Computed values

When Si4GeC3 (P3m1) is calculated with DFT-PBE, the D_calc is 3.374 g/cm³, the mean nearest-neighbour distance is 1.959 Å, the a-axis lattice constant is 3.048 Å, the c is 13.52 Å, the mean interatomic distance between carbon and its 4 nearest neighbouring atoms is 1.882 Å and the mean interatomic distance between germanium and its 4 nearest neighbouring atoms is 2.916 Å.

We ran DFT (r2SCAN) on Co1 Ni4 Pt2 Ru1 Si8 (Cm) and found that its D_calc is 8.082 g/cm³, its mean nearest-neighbour distance is 2.316 Å, its a-axis lattice constant is 10.54 Å, its b is 6.619 Å, its c is 7.941 Å and its lattice angle β of the conventional cell is 131.5 deg.

We ran DFT-PBEsol on Cd1 Mg3 S3 Se1 (Pmm2) and found that its D_calc is 3.134 g/cm³, its mean nearest-neighbour distance is 2.473 Å, its a-axis lattice constant is 4.079 Å, its b is 8.164 Å, its c is 5.734 Å and its mean interatomic distance between sulfur and its 4 nearest neighbouring atoms is 2.466 Å.

We ran DFT-PBEsol on Al3 In1 N4 (Pm-3m) and found that its D_calc is 5.429 g/cm³, its mean nearest-neighbour distance is 2.127 Å, its a-axis lattice constant is 4.255 Å, its mean interatomic distance between aluminum and its 6 nearest neighbouring atoms is 2.127 Å and its mean interatomic distance between indium and its 6 nearest neighbouring atoms is 2.127 Å.

We ran DFT-PBEsol on La1 Nb1 O8 Ta1 Y1 (C2) and found that its D_calc is 6.806 g/cm³, its mean nearest-neighbour distance is 1.971 Å, its a-axis lattice constant is 7.082 Å, its b is 11.12 Å, its c is 5.100 Å and its lattice angle β of the conventional cell is 130.1 deg.

When Hf1 Rh1 Si1 (P-62m) is calculated with DFT (r2SCAN), the D_calc is 11.01 g/cm³, the mean nearest-neighbour distance is 2.562 Å, the a-axis lattice constant is 6.444 Å, the c is 3.896 Å and the mean interatomic distance between silicon and its 9 nearest neighbouring atoms is 2.630 Å.

We ran DFT-PBEsol on Ga2 In1 N4 Sc1 (P1) and found that its D_calc is 5.659 g/cm³, its mean nearest-neighbour distance is 1.992 Å, its a-axis lattice constant is 6.301 Å, its b is 6.358 Å, its c is 6.636 Å and its mean interatomic distance between indium and its 4 nearest neighbouring atoms is 2.137 Å.

We ran DFT-PBEsol on Al3GaN2P2 (P3m1) and found that its D_calc is 3.290 g/cm³, its mean nearest-neighbour distance is 2.030 Å, its a-axis lattice constant is 3.478 Å, its c is 11.60 Å, its average distance from Al to the nearest atom is 1.950 Å and its average distance from Ga to the nearest atom is 2.084 Å.

When Al1 Ga1 O6 Sc2 (R3) is calculated with DFT-PBE, the D_calc is 4.466 g/cm³, the mean nearest-neighbour distance is 1.952 Å, the a-axis lattice constant is 5.162 Å, the c is 13.66 Å, the mean interatomic distance between scandium and its 6 nearest neighbouring atoms is 2.131 Å and the mean interatomic distance between gallium and its 6 nearest neighbouring atoms is 2.043 Å.

When Hf1 N6 Ta3 Ti2 (Pmm2) is calculated with DFT-PBE, the D_calc is 11.78 g/cm³, the mean nearest-neighbour distance is 2.174 Å, the a-axis lattice constant is 3.103 Å, the b is 4.378 Å, the c is 9.351 Å and the mean interatomic distance between tantalum and its 6 nearest neighbouring atoms is 2.206 Å.

When Bi1 K2 Rb1 (Fm-3m) is calculated with DFT (r2SCAN), the D_calc is 3.774 g/cm³, the mean nearest-neighbour distance is 3.762 Å, the a-axis lattice constant is 8.688 Å, the mean interatomic distance between rubidium and its 8 nearest neighbouring atoms is 3.762 Å and the mean interatomic distance between potassium and its 8 nearest neighbouring atoms is 3.762 Å.

When P1 Y1 (I4/mmm) is calculated with DFT-PBEsol, the D_calc is 4.527 g/cm³, the mean nearest-neighbour distance is 2.801 Å and the mean interatomic distance between phosphorus and its 6 nearest neighbouring atoms is 2.801 Å. Experimentally, P1 Y1 (Fm-3m) has a density of 4.32 g/cm³ (X-ray).

We ran DFT (r2SCAN) on HfSiO4 (I41md) and found that its D_calc is 7.402 g/cm³, its mean nearest-neighbour distance is 1.804 Å, its a-axis lattice constant is 6.382 Å, its c is 5.961 Å, its mean interatomic distance between silicon and its 6 nearest neighbouring atoms is 1.840 Å and its mean interatomic distance between hafnium and its 6 nearest neighbouring atoms is 2.051 Å. Experiment gives HfSiO4 (tetragonal, I41/amd) a density of 7 g/cm³ (298 K).

When Ge4 Si4 Ta3 W1 (Cm) is calculated with DFT (r2SCAN), the D_calc is 10.42 g/cm³, the mean nearest-neighbour distance is 2.678 Å, the a-axis lattice constant is 8.843 Å, the b is 3.313 Å, the c is 12.89 Å and the lattice angle β of the conventional cell is 107.6 deg.

When Mg2TiSnO6 (R3) is calculated with DFT-PBEsol, the D_calc is 4.789 g/cm³, the mean nearest-neighbour distance is 1.973 Å, the a-axis lattice constant is 5.172 Å, the c is 13.97 Å and the mean interatomic distance between magnesium and its 6 nearest neighbouring atoms is 2.114 Å.

We ran DFT-PBEsol on Ge3 Si1 Ti2 V2 (Fmm2) and found that its D_calc is 6.331 g/cm³, its mean nearest-neighbour distance is 2.613 Å, its a-axis lattice constant is 5.751 Å, its b is 8.144 Å, its c is 9.936 Å and its mean interatomic distance between germanium and its 12 nearest neighbouring atoms is 2.752 Å.